First-principles data

When Ag4Se3S (Pm) is calculated with r2SCAN-L (remark: doubtful: the cell and its end members may not have kept one structure), the formation energy referenced to the C2/m phases of AgSe and AgS is 3.628 meV per atom.